Simulation summary

## Pb2MgWO6 (space group Pnma)
a fit to the RPA's screening (on r2SCAN's bands) results
inverse range of the screening: 1.35 Å⁻¹

## SiPO3N (space group P1)
DFT-r2SCAN results
energy of formation: -2.1 eV/atom

## SrMnC2O6 (space group P-31c)
HSE06, on the structure from r2SCAN+U results
electronic permittivity: 2.72

## GaCa2ON (space group P4/nmm), spin-orbit: if heavy
DFT-r2SCAN results
resistivity at 300 K of a square wire 8 nm wide in r2SCAN, with any correction for spin-orbit coupling: 25.6 μΩ cm